Relaxed structures from a DFT study of Co(EtCp)2 adsorbed on Si-terminated CoSi2(111) precovered with 16.1 Si per nm²

They can include metastable forms and reference structures, such as a clean host or a free molecule. Learned potentials proposed many of the starting structures, and made any amorphous part.

A slab (C14Co49H18Si120), relaxed in rev-vdW-DF2 with the first 72 atoms held:
201
Lattice="13.1029 0 0 -6.5515 11.3475 0 0 0 32.5" pbc="T T F"
Si 4.368 0 6
Si 10.919 0 6
Si 1.092 1.891 6
Si 7.643 1.891 6
Si -2.184 3.783 6
Si 4.368 3.783 6
Si 1.092 5.674 6
Si 7.643 5.674 6
Si -2.184 7.565 6
Si 4.368 7.565 6
Si -5.46 9.456 6
Si 1.092 9.456 6
Co 2.184 0 6.772
Co 8.735 0 6.772
Co -1.092 1.891 6.772
Co 5.46 1.891 6.772
Co 2.184 3.783 6.772
Co 8.735 3.783 6.772
Co -1.092 5.674 6.772
Co 5.459 5.674 6.772
Co -4.368 7.565 6.772
Co 2.184 7.565 6.772
Co -1.092 9.456 6.772
Co 5.459 9.456 6.772
Si 0 0 7.544
Si 6.551 0 7.544
Si 3.276 1.891 7.544
Si 9.827 1.891 7.544
Si 0 3.783 7.544
Si 6.551 3.783 7.544
Si -3.276 5.674 7.544
Si 3.276 5.674 7.544
Si 0 7.565 7.544
Si 6.551 7.565 7.544
Si -3.276 9.456 7.544
Si 3.276 9.456 7.544
Si 2.184 0 9.088
Si 8.735 0 9.088
Si -1.092 1.891 9.088
Si 5.46 1.891 9.088
Si 2.184 3.783 9.088
Si 8.735 3.783 9.088
Si -1.092 5.674 9.088
Si 5.459 5.674 9.088
Si -4.368 7.565 9.088
Si 2.184 7.565 9.088
Si -1.092 9.456 9.088
Si 5.459 9.456 9.088
Co 0 0 9.861
Co 6.551 0 9.861
Co 3.276 1.891 9.861
Co 9.827 1.891 9.861
Co 0 3.783 9.861
Co 6.551 3.783 9.861
Co -3.276 5.674 9.861
Co 3.276 5.674 9.861
Co 0 7.565 9.861
Co 6.551 7.565 9.861
Co -3.276 9.456 9.861
Co 3.276 9.456 9.861
Si 4.368 0 10.633
Si 10.919 0 10.633
Si 1.092 1.891 10.633
Si 7.643 1.891 10.633
Si -2.184 3.783 10.633
Si 4.368 3.783 10.633
Si 1.092 5.674 10.633
Si 7.643 5.674 10.633
Si -2.184 7.565 10.633
Si 4.368 7.565 10.633
Si -5.46 9.456 10.633
Si 1.092 9.456 10.633
Si 6.551 0.001 12.176
Si 13.1 -0.001 12.179
Si 3.273 1.892 12.177
Si 9.825 1.891 12.178
Si -0.002 3.782 12.179
Si 6.55 3.782 12.178
Si 3.276 5.671 12.179
Si 9.825 5.673 12.178
Si -0.001 7.565 12.178
Si 6.55 7.564 12.179
Si -3.278 9.457 12.178
Si 3.276 9.455 12.178
Co 4.366 0.003 12.947
Co 10.918 0 12.95
Co 1.089 1.892 12.946
Co 7.643 1.892 12.95
Co -2.185 3.783 12.948
Co 1.09 5.674 12.946
Co 7.642 5.674 12.947
Co -2.186 7.564 12.945
Co 4.368 7.564 12.946
Co 1.093 9.457 12.945
Co 7.641 9.455 12.947
Co 4.368 3.781 12.952
Si 2.179 0.001 13.71
Si 8.737 0.001 13.716
Si -1.094 1.892 13.718
Si 5.458 1.894 13.72
Si 2.182 3.782 13.715
Si 8.736 3.786 13.716
Si -1.093 5.674 13.717
Si 5.459 5.673 13.718
Si 2.185 7.563 13.712
Si 8.733 7.566 13.716
Si -1.094 9.455 13.706
Si 5.458 9.456 13.718
Si 4.346 -0.001 15.239
Si 1.086 1.89 15.248
Si 7.649 1.904 15.243
Si 10.917 3.782 15.249
Si 1.089 5.671 15.247
Si 7.64 5.673 15.249
Si -2.191 7.557 15.245
Si 4.366 7.561 15.248
Si 1.098 9.439 15.236
Si 7.635 9.453 15.248
Si 4.365 3.78 15.254
Si 4.366 11.346 15.251
Co -1.098 9.448 16.047
Co 5.459 1.888 16.077
Co 12.007 1.891 16.06
Co 2.179 3.782 16.055
Co 8.734 3.784 16.062
Co -1.094 5.673 16.061
Co 5.458 5.671 16.06
Co 2.184 7.561 16.058
Co 8.731 7.564 16.06
Co 5.453 9.453 16.062
Co -4.376 11.344 16.054
Co 2.183 11.345 16.068
Si -0.003 11.338 16.617
Si 13.096 0 16.781
Si 3.267 1.891 16.776
Si 9.827 1.895 16.783
Si -0.003 3.784 16.783
Si 6.553 3.788 16.786
Si -3.276 5.677 16.785
Si 3.275 5.672 16.78
Si 0.001 7.563 16.775
Si 6.548 7.566 16.785
Si -3.282 9.457 16.772
Si 3.274 9.452 16.785
Si -1.091 1.891 18.384
Si 5.445 1.91 18.402
Si 2.165 3.796 18.377
Si 8.732 3.785 18.384
Si -1.103 5.669 18.385
Si 5.448 5.679 18.383
Si 2.181 7.558 18.379
Si 8.722 7.556 18.383
Si -1.111 9.438 18.357
Si 5.455 9.455 18.386
Si -4.387 11.338 18.373
Si 2.194 11.343 18.389
Si -0.013 11.341 19.306
Si 3.24 1.895 19.386
Si 9.831 1.9 19.42
Si -0.01 3.784 19.43
Si 6.551 3.804 19.423
Si 3.267 5.671 19.43
Si 9.819 5.674 19.431
Si -0.002 7.557 19.413
Si 6.542 7.564 19.427
Si -3.296 9.449 19.41
Si 3.275 9.441 19.43
Si 6.541 11.346 19.429
C -0.085 11.091 21.341
H -0.031 9.991 21.391
H -2.305 11.341 21.815
H 8.593 0.216 22.036
C 5.26 0.368 21.959
H 4.543 3.422 21.952
C 7.536 0.477 22.077
H -1.97 8.822 22.397
C 5.583 1.664 22.483
H 2.744 1.752 22.465
C 7.018 1.721 22.553
H -1.698 7.09 22.658
C 4.638 2.768 22.843
H 7.601 2.557 22.935
H 0.424 8.283 23.131
C -1.734 8.066 23.162
C 3.246 2.308 23.272
H 2.613 3.174 23.513
H 5.099 3.393 23.626
Co 6.322 0.213 23.668
H -2.568 8.042 23.878
C -0.405 8.361 23.857
H 3.295 1.658 24.159
C -0.333 9.697 24.54
H -0.209 7.577 24.611
H 1.875 10.05 24.72
H -2.481 10.333 24.767
C 0.861 10.388 24.924
C -1.428 10.536 24.95
C 5.641 0.341 25.631
C 7.058 0.254 25.609
H 7.755 0.989 26.003
H 5.052 1.155 26.048

A slab (C14Co49H18Si120), relaxed in rev-vdW-DF2 with the first 72 atoms held:
201
Lattice="13.1029 0 0 -6.5515 11.3475 0 0 0 32.5" pbc="T T F"
Si 4.368 0 6
Si 10.919 0 6
Si 1.092 1.891 6
Si 7.643 1.891 6
Si -2.184 3.783 6
Si 4.368 3.783 6
Si 1.092 5.674 6
Si 7.643 5.674 6
Si -2.184 7.565 6
Si 4.368 7.565 6
Si -5.46 9.456 6
Si 1.092 9.456 6
Co 2.184 0 6.772
Co 8.735 0 6.772
Co -1.092 1.891 6.772
Co 5.46 1.891 6.772
Co 2.184 3.783 6.772
Co 8.735 3.783 6.772
Co -1.092 5.674 6.772
Co 5.459 5.674 6.772
Co -4.368 7.565 6.772
Co 2.184 7.565 6.772
Co -1.092 9.456 6.772
Co 5.459 9.456 6.772
Si 0 0 7.544
Si 6.551 0 7.544
Si 3.276 1.891 7.544
Si 9.827 1.891 7.544
Si 0 3.783 7.544
Si 6.551 3.783 7.544
Si -3.276 5.674 7.544
Si 3.276 5.674 7.544
Si 0 7.565 7.544
Si 6.551 7.565 7.544
Si -3.276 9.456 7.544
Si 3.276 9.456 7.544
Si 2.184 0 9.088
Si 8.735 0 9.088
Si -1.092 1.891 9.088
Si 5.46 1.891 9.088
Si 2.184 3.783 9.088
Si 8.735 3.783 9.088
Si -1.092 5.674 9.088
Si 5.459 5.674 9.088
Si -4.368 7.565 9.088
Si 2.184 7.565 9.088
Si -1.092 9.456 9.088
Si 5.459 9.456 9.088
Co 0 0 9.861
Co 6.551 0 9.861
Co 3.276 1.891 9.861
Co 9.827 1.891 9.861
Co 0 3.783 9.861
Co 6.551 3.783 9.861
Co -3.276 5.674 9.861
Co 3.276 5.674 9.861
Co 0 7.565 9.861
Co 6.551 7.565 9.861
Co -3.276 9.456 9.861
Co 3.276 9.456 9.861
Si 4.368 0 10.633
Si 10.919 0 10.633
Si 1.092 1.891 10.633
Si 7.643 1.891 10.633
Si -2.184 3.783 10.633
Si 4.368 3.783 10.633
Si 1.092 5.674 10.633
Si 7.643 5.674 10.633
Si -2.184 7.565 10.633
Si 4.368 7.565 10.633
Si -5.46 9.456 10.633
Si 1.092 9.456 10.633
Si 6.551 -0.001 12.179
Si 3.276 1.889 12.178
Si 9.827 1.89 12.179
Si 0 3.781 12.179
Si 6.553 3.782 12.178
Si -3.275 5.673 12.178
Si 3.274 5.673 12.177
Si -0.003 7.564 12.179
Si 6.552 7.565 12.176
Si -3.275 9.455 12.178
Si 3.274 9.456 12.178
Si -6.551 11.346 12.178
Co 4.369 0 12.948
Co 10.919 0 12.948
Co 1.093 1.891 12.948
Co 7.643 1.891 12.947
Co -2.183 3.782 12.946
Co 4.367 3.78 12.945
Co 1.091 5.672 12.947
Co 7.646 5.675 12.947
Co 4.366 7.566 12.943
Co -5.457 9.456 12.95
Co 1.091 9.456 12.947
Co -2.185 7.564 12.952
Si 2.187 0.002 13.715
Si 8.735 -0.001 13.716
Si -1.091 1.891 13.716
Si 5.461 1.891 13.718
Si 2.184 3.782 13.717
Si 8.738 3.78 13.713
Si -1.092 5.673 13.718
Si 5.459 5.671 13.705
Si -4.365 7.565 13.722
Si 2.18 7.565 13.713
Si -1.092 9.456 13.718
Si 5.459 9.458 13.71
Si 10.916 0.001 15.248
Si 1.092 1.889 15.249
Si 7.643 1.885 15.249
Si 4.363 3.772 15.245
Si 10.919 3.779 15.248
Si 1.088 5.67 15.249
Si 7.652 5.655 15.239
Si 4.348 7.561 15.234
Si -5.451 9.467 15.242
Si 1.088 9.453 15.248
Si -2.182 11.345 15.25
Si -2.186 7.561 15.254
Co 5.455 5.664 16.045
Co 2.188 -0.001 16.06
Co -1.092 1.891 16.057
Co 5.46 1.889 16.063
Co 2.183 3.78 16.061
Co 8.736 3.777 16.059
Co -1.094 5.67 16.06
Co 2.18 7.562 16.059
Co 8.733 7.561 16.08
Co -1.093 9.454 16.06
Co 5.455 9.455 16.057
Co 2.182 11.343 16.058
Si 6.543 7.559 16.613
Si 0.003 0.003 16.773
Si 6.552 -0.001 16.785
Si 3.278 1.893 16.785
Si 9.829 1.888 16.781
Si 0.001 3.782 16.784
Si 6.554 3.78 16.777
Si 3.273 5.673 16.775
Si 9.829 5.667 16.787
Si -0.002 7.564 16.783
Si -3.272 9.459 16.787
Si 3.272 9.454 16.778
Si 8.733 0 18.381
Si -1.097 1.897 18.379
Si 5.458 1.88 18.387
Si 2.182 3.769 18.384
Si 8.737 3.77 18.382
Si 5.452 5.649 18.356
Si -1.08 5.666 18.383
Si -4.345 7.558 18.407
Si 2.179 7.557 18.381
Si -1.08 9.45 18.383
Si 5.446 9.463 18.372
Si -4.358 11.343 18.381
Si 6.546 7.558 19.298
Si 0.002 0.007 19.391
Si 3.278 1.884 19.433
Si 9.829 1.883 19.428
Si 0.004 3.775 19.43
Si 6.554 3.77 19.422
Si -3.257 5.649 19.421
Si 3.27 5.663 19.414
Si 0.001 7.557 19.43
Si -3.254 9.46 19.423
Si 3.261 9.454 19.417
Si 0.003 11.341 19.427
C 6.3 7.465 21.333
H 5.367 6.88 21.378
H 5.439 9.514 21.854
H 7.759 5.827 21.979
C 7.471 6.875 22.043
C 6.262 8.809 21.977
H -4.531 10.926 21.979
H 3.438 8.011 22.391
H 12.79 0.316 22.533
C 8.307 7.925 22.532
C 7.556 9.15 22.494
H 2.03 6.967 22.654
H -3.777 7.817 22.901
C -5.043 10.509 22.87
H 4.078 5.639 23.104
C 2.882 7.447 23.156
C 0.429 0.141 23.327
H 0.874 1.115 23.577
H -4.263 10.402 23.642
Co 6.661 7.771 23.659
C 3.764 6.402 23.839
H 2.479 8.171 23.879
H 6.45 11.113 24.215
C 4.981 6.95 24.526
H 6.338 5.168 24.63
H 3.161 5.856 24.588
H 4.529 9.136 24.829
C 6.159 6.214 24.872
C 5.208 8.299 24.977
C 7.07 7.078 25.572
C 6.476 8.366 25.645
H 8.052 6.799 25.945
H 6.92 9.255 26.086

A slab (C14Co49H18Si120), relaxed in rev-vdW-DF2 with the first 72 atoms held:
201
Lattice="13.1029 0 0 -6.5515 11.3475 0 0 0 32.5" pbc="T T F"
Si 4.368 0 6
Si 10.919 0 6
Si 1.092 1.891 6
Si 7.643 1.891 6
Si -2.184 3.783 6
Si 4.368 3.783 6
Si 1.092 5.674 6
Si 7.643 5.674 6
Si -2.184 7.565 6
Si 4.368 7.565 6
Si -5.46 9.456 6
Si 1.092 9.456 6
Co 2.184 0 6.772
Co 8.735 0 6.772
Co -1.092 1.891 6.772
Co 5.46 1.891 6.772
Co 2.184 3.783 6.772
Co 8.735 3.783 6.772
Co -1.092 5.674 6.772
Co 5.459 5.674 6.772
Co -4.368 7.565 6.772
Co 2.184 7.565 6.772
Co -1.092 9.456 6.772
Co 5.459 9.456 6.772
Si 0 0 7.544
Si 6.551 0 7.544
Si 3.276 1.891 7.544
Si 9.827 1.891 7.544
Si 0 3.783 7.544
Si 6.551 3.783 7.544
Si -3.276 5.674 7.544
Si 3.276 5.674 7.544
Si 0 7.565 7.544
Si 6.551 7.565 7.544
Si -3.276 9.456 7.544
Si 3.276 9.456 7.544
Si 2.184 0 9.088
Si 8.735 0 9.088
Si -1.092 1.891 9.088
Si 5.46 1.891 9.088
Si 2.184 3.783 9.088
Si 8.735 3.783 9.088
Si -1.092 5.674 9.088
Si 5.459 5.674 9.088
Si -4.368 7.565 9.088
Si 2.184 7.565 9.088
Si -1.092 9.456 9.088
Si 5.459 9.456 9.088
Co 0 0 9.861
Co 6.551 0 9.861
Co 3.276 1.891 9.861
Co 9.827 1.891 9.861
Co 0 3.783 9.861
Co 6.551 3.783 9.861
Co -3.276 5.674 9.861
Co 3.276 5.674 9.861
Co 0 7.565 9.861
Co 6.551 7.565 9.861
Co -3.276 9.456 9.861
Co 3.276 9.456 9.861
Si 4.368 0 10.633
Si 10.919 0 10.633
Si 1.092 1.891 10.633
Si 7.643 1.891 10.633
Si -2.184 3.783 10.633
Si 4.368 3.783 10.633
Si 1.092 5.674 10.633
Si 7.643 5.674 10.633
Si -2.184 7.565 10.633
Si 4.368 7.565 10.633
Si -5.46 9.456 10.633
Si 1.092 9.456 10.633
Si 0 0.001 12.176
Si 3.275 1.891 12.178
Si 9.826 1.891 12.177
Si 0 3.781 12.178
Si 6.551 3.781 12.179
Si -3.274 5.67 12.179
Si 3.275 5.673 12.178
Si 0 7.563 12.179
Si 6.552 7.564 12.177
Si -3.274 9.454 12.178
Si 3.275 9.457 12.178
Si -0.001 11.346 12.179
Co 4.368 0 12.949
Co 10.92 0.003 12.947
Co 7.643 1.891 12.946
Co 4.368 3.783 12.947
Co 1.092 5.673 12.947
Co 7.643 5.673 12.947
Co -2.182 7.563 12.946
Co 4.367 7.563 12.945
Co -5.457 9.456 12.944
Co 1.092 9.455 12.947
Co 1.092 1.892 12.95
Co -2.182 3.78 12.952
Si 2.187 0 13.714
Si 8.732 0 13.712
Si -1.092 1.893 13.722
Si 5.46 1.892 13.716
Si 2.186 3.786 13.715
Si 8.736 3.781 13.716
Si -1.091 5.673 13.717
Si 5.461 5.673 13.717
Si -4.365 7.562 13.712
Si 2.184 7.565 13.717
Si -1.092 9.455 13.717
Si 5.459 9.454 13.705
Si 1.1 1.903 15.243
Si 7.641 1.889 15.248
Si 4.368 3.781 15.249
Si 1.091 5.673 15.249
Si 7.643 5.669 15.247
Si -2.183 7.56 15.247
Si 4.363 7.556 15.245
Si 7.652 9.437 15.235
Si 1.087 9.452 15.248
Si -2.181 11.345 15.25
Si 4.349 11.345 15.239
Si 10.919 3.779 15.254
Co 5.456 9.446 16.046
Co 5.46 1.89 16.058
Co 12.012 1.887 16.08
Co 2.185 3.784 16.061
Co 8.734 3.779 16.057
Co -1.091 5.671 16.059
Co 5.46 5.672 16.061
Co -4.365 7.559 16.058
Co 2.182 7.564 16.061
Co -1.096 9.452 16.06
Co -4.365 11.343 16.064
Co 2.179 11.344 16.056
Si 6.552 11.337 16.615
Si 3.279 1.894 16.78
Si 9.822 1.889 16.782
Si 0.004 3.787 16.787
Si 6.552 3.783 16.783
Si -3.273 5.67 16.78
Si 3.278 5.677 16.785
Si 0 7.565 16.785
Si 6.555 7.562 16.775
Si -3.275 9.451 16.783
Si 3.273 9.456 16.774
Si -0.003 11.346 16.781
Si 5.466 1.889 18.381
Si 11.998 1.906 18.407
Si 2.186 3.785 18.383
Si 8.724 3.791 18.379
Si -1.099 5.679 18.382
Si 5.453 5.667 18.384
Si 2.176 7.556 18.385
Si 8.736 7.556 18.379
Si 5.445 9.435 18.356
Si -1.092 9.452 18.384
Si -4.35 11.341 18.382
Si 2.172 11.338 18.377
Si 6.547 11.336 19.3
Si 3.286 1.899 19.412
Si 9.795 1.892 19.404
Si 0.005 3.804 19.419
Si 6.547 3.782 19.427
Si 3.273 5.673 19.431
Si 9.824 5.67 19.43
Si -0.005 7.563 19.428
Si 6.554 7.554 19.415
Si -3.271 9.439 19.426
Si 3.264 9.45 19.416
Si -0.005 11.343 19.426
C 6.532 11.096 21.333
H 6.521 9.997 21.4
H 2.16 0.095 21.932
H 10.906 0.159 21.906
H 11.114 3.337 21.874
C 1.125 0.426 22.009
C 11.951 0.46 21.995
C -0.725 1.749 22.46
C 0.713 1.716 22.467
H 4.687 8.909 22.51
H 1.372 2.516 22.797
C -1.618 2.896 22.821
H 4.948 7.178 22.787
H -0.122 4.456 23.096
H 7.099 8.346 23.175
H 10.588 2.506 23.331
C 4.941 8.161 23.277
Co -0.025 0.286 23.656
C -0.948 3.987 23.653
H -1.668 4.779 23.901
C 6.295 8.451 23.925
H 4.13 8.157 24.022
H -0.542 3.583 24.593
C 6.406 9.799 24.577
H 6.503 7.678 24.688
H -4.477 10.114 24.699
H 4.277 10.483 24.838
C -5.48 10.477 24.918
C 5.338 10.669 24.991
C 0.757 0.365 25.58
C 12.445 0.482 25.628
H 1.477 1.095 25.941
H 11.879 1.317 26.034

A slab (C14Co49H18Si120), relaxed in rev-vdW-DF2 with the first 72 atoms held:
201
Lattice="13.1029 0 0 -6.5515 11.3475 0 0 0 32.5" pbc="T T F"
Si 4.368 0 6
Si 10.919 0 6
Si 1.092 1.891 6
Si 7.643 1.891 6
Si -2.184 3.783 6
Si 4.368 3.783 6
Si 1.092 5.674 6
Si 7.643 5.674 6
Si -2.184 7.565 6
Si 4.368 7.565 6
Si -5.46 9.456 6
Si 1.092 9.456 6
Co 2.184 0 6.772
Co 8.735 0 6.772
Co -1.092 1.891 6.772
Co 5.46 1.891 6.772
Co 2.184 3.783 6.772
Co 8.735 3.783 6.772
Co -1.092 5.674 6.772
Co 5.459 5.674 6.772
Co -4.368 7.565 6.772
Co 2.184 7.565 6.772
Co -1.092 9.456 6.772
Co 5.459 9.456 6.772
Si 0 0 7.544
Si 6.551 0 7.544
Si 3.276 1.891 7.544
Si 9.827 1.891 7.544
Si 0 3.783 7.544
Si 6.551 3.783 7.544
Si -3.276 5.674 7.544
Si 3.276 5.674 7.544
Si 0 7.565 7.544
Si 6.551 7.565 7.544
Si -3.276 9.456 7.544
Si 3.276 9.456 7.544
Si 2.184 0 9.088
Si 8.735 0 9.088
Si -1.092 1.891 9.088
Si 5.46 1.891 9.088
Si 2.184 3.783 9.088
Si 8.735 3.783 9.088
Si -1.092 5.674 9.088
Si 5.459 5.674 9.088
Si -4.368 7.565 9.088
Si 2.184 7.565 9.088
Si -1.092 9.456 9.088
Si 5.459 9.456 9.088
Co 0 0 9.861
Co 6.551 0 9.861
Co 3.276 1.891 9.861
Co 9.827 1.891 9.861
Co 0 3.783 9.861
Co 6.551 3.783 9.861
Co -3.276 5.674 9.861
Co 3.276 5.674 9.861
Co 0 7.565 9.861
Co 6.551 7.565 9.861
Co -3.276 9.456 9.861
Co 3.276 9.456 9.861
Si 4.368 0 10.633
Si 10.919 0 10.633
Si 1.092 1.891 10.633
Si 7.643 1.891 10.633
Si -2.184 3.783 10.633
Si 4.368 3.783 10.633
Si 1.092 5.674 10.633
Si 7.643 5.674 10.633
Si -2.184 7.565 10.633
Si 4.368 7.565 10.633
Si -5.46 9.456 10.633
Si 1.092 9.456 10.633
Si 3.276 1.89 12.178
Si 9.826 1.89 12.179
Si -0.001 3.782 12.178
Si 6.551 3.782 12.178
Si -3.275 5.673 12.178
Si 3.274 5.672 12.179
Si -0.001 7.563 12.178
Si 6.549 7.563 12.178
Si -3.276 9.454 12.176
Si 3.272 9.454 12.179
Si 0 11.346 12.178
Si 6.549 11.346 12.178
Co 10.917 -0.001 12.947
Co 1.09 1.893 12.945
Co 7.643 1.89 12.947
Co -2.185 3.782 12.947
Co 4.367 3.782 12.947
Co 1.092 5.673 12.947
Co 7.643 5.673 12.948
Co -2.183 7.565 12.949
Co 4.366 7.564 12.947
Co 7.641 9.454 12.944
Co -2.182 11.346 12.947
Co 1.089 9.455 12.952
Si 2.182 0.002 13.704
Si 8.734 -0.001 13.718
Si 5.461 1.893 13.713
Si 12.009 1.89 13.716
Si 2.184 3.782 13.717
Si 8.735 3.781 13.716
Si -1.09 5.67 13.714
Si 5.459 5.674 13.717
Si 2.182 7.564 13.718
Si 8.734 7.563 13.712
Si -1.09 9.455 13.722
Si 5.455 9.455 13.713
Si 4.375 0.01 15.239
Si 1.085 1.894 15.245
Si 7.641 1.886 15.248
Si 4.366 3.781 15.248
Si 10.918 3.776 15.248
Si 1.092 5.668 15.249
Si 7.639 5.666 15.248
Si -2.177 7.545 15.242
Si 4.363 7.56 15.248
Si 7.621 9.451 15.235
Si 4.362 11.343 15.248
Si 1.088 9.451 15.255
Co 2.176 0.004 16.045
Co 5.458 1.891 16.058
Co 12.008 1.886 16.059
Co 2.183 3.779 16.061
Co 8.734 3.777 16.057
Co -1.091 5.667 16.06
Co 5.457 5.673 16.06
Co 2.181 7.561 16.06
Co 8.731 7.559 16.059
Co -1.097 9.452 16.081
Co 5.453 9.452 16.061
Co 2.18 11.343 16.06
Si -3.286 9.459 16.613
Si 6.551 0.003 16.785
Si 3.276 1.891 16.776
Si 9.826 1.888 16.783
Si 0.001 3.777 16.784
Si 6.552 3.783 16.781
Si 3.275 5.671 16.785
Si 9.829 5.667 16.776
Si 0.002 7.557 16.787
Si 6.547 7.564 16.782
Si 3.272 9.453 16.783
Si 6.547 11.345 16.775
Si 2.173 0.004 18.355
Si 5.455 1.887 18.379
Si 12.008 1.883 18.382
Si 2.18 3.773 18.385
Si 8.73 3.757 18.38
Si -1.089 5.653 18.381
Si 5.454 5.655 18.383
Si 2.192 7.549 18.382
Si 8.721 7.531 18.376
Si -1.072 9.439 18.409
Si 5.452 9.443 18.382
Si 2.195 11.334 18.382
Si -3.286 9.443 19.297
Si 6.566 0.006 19.409
Si 3.273 1.883 19.421
Si 9.829 1.875 19.428
Si 0 3.766 19.43
Si 6.551 3.769 19.425
Si 9.829 5.639 19.408
Si 3.276 5.658 19.427
Si 0.017 7.53 19.424
Si 6.535 7.546 19.421
Si 3.273 9.44 19.434
Si 6.543 11.336 19.413
C -3.517 9.545 21.327
H -4.482 10.074 21.386
H -4.238 7.445 21.879
H 0.569 9.552 21.931
H -2.149 11.268 21.95
C -3.465 8.205 21.982
C -2.371 10.203 22.018
H 6.748 8.999 22.449
C -2.139 7.96 22.459
C -1.44 9.216 22.485
H 5.363 10.07 22.726
H -1.745 6.998 22.779
C -0.014 9.464 22.869
H 0.883 0.018 23.151
H 0.636 7.415 23.225
C 6.213 9.575 23.219
H 0.059 10.454 23.351
C 0.609 8.383 23.748
Co -3.085 9.258 23.651
H 5.806 8.86 23.949
C -5.982 10.607 23.889
H 1.645 8.646 24.005
C -4.761 10.038 24.553
H 6.539 11.16 24.649
H 3.147 0.473 24.709
H 0.045 8.252 24.683
H 7.896 7.844 24.791
C -3.579 10.766 24.916
C -4.53 8.679 24.961
C -3.256 8.592 25.617
C -2.665 9.883 25.587
H -2.809 7.687 26.02
H -1.683 10.153 25.967
